DFT results

According to vdW-DF2, neutral antimony on the palladium site (Sb_Pd) in tetragonal LaPdNiSb2 (P4/nmm) (30-atom simulation cell) has a density of states within about 0.4 eV of the Fermi level of 0.449 states/eV per atom.
At the OFR2 level, a neutral carbon interstitial defect (C_i) in monoclinic Pd3AgZn (C2/m) (30-atom simulation cell) shows a density of states within about 0.4 eV of the Fermi level of 0.406 states/eV per atom.
According to HSE, a neutral hydrogen interstitial defect (H_i) in cubic Ba2TiNbO6 (Fm-3m) (30-atom simulation cell) has a density of states within about 0.4 eV of the Fermi level of 0.214 states/eV per atom.
According to GGA-PBEsol, a substitutional antimony impurity at the tin site (Sb_Sn) (site 2 of 3) in triclinic SnGe (P-1) (substituted fraction x = 1/12) has a density of states within about 0.4 eV of the Fermi level of 0.180 states/eV per atom.
At the GGA-PBEsol level, a neutral gold monovacancy (V_Au) (next to 6 Au and 6 Pt) in tetragonal Pt4Au5 (I4/mmm) (27-atom simulation cell) shows a density of states within about 0.4 eV of the Fermi level of 0.878 states/eV per atom.
At the r²SCAN+D3(BJ) level, a neutral niobium monovacancy (V_Nb) in orthorhombic NbMoN2 (Pmma) (32-atom simulation cell) shows a density of states within about 0.4 eV of the Fermi level of 0.397 states/eV per atom.
According to r²SCAN, a substitutional silicon impurity at the germanium site (Si_Ge) in tetragonal SrMgIrGe2 (I-4m2) (substituted fraction x = 1/10) has a density of states within about 0.4 eV of the Fermi level of 0.523 states/eV per atom.
According to OFR2, In2BiTe (R-3m) has a density of states within about 0.4 eV of the Fermi level of 0.430 states/eV per atom.
At the LDA level, orthorhombic VW3N4 (Pmm2) shows a density of states within about 0.4 eV of the Fermi level of 0.511 states/eV per atom.
At the r²SCAN level, Sn substituting for Al in Ti6RuAlC4 (P-6m2) (1 in 4) shows a density of states within about 0.4 eV of the Fermi level of 0.365 states/eV per atom.
At the GGA-PBEsol level, a neutral Y-on-Pt antisite in MgYPt2 (Fm-3m) (32-atom cell) shows a density of states within about 0.4 eV of the Fermi level of 0.475 states/eV per atom.
At the LDA level, a (11-20) slab of NiAs-type AlP (slab thickness = 5.4 Å) shows a density of states within about 0.4 eV of the Fermi level of 0.361 states/eV per atom.